DFT results

crystal  case  method  mean transverse strain [%]
gallium nitride  uniaxial strain ε = +1.2% along [1-100]  DFT-r2SCAN  -0.291